Q: What does r2SCAN meta-GGA give for Zr₂CO (space group R3̄m)?
A: The volume is 12.7 Å³ per atom.

Task: estimate the r2SCAN+rVV10 result for CsIn₂SbTe₂ (space group P4̄m2).
Answer: volume 38.2 Å³ per atom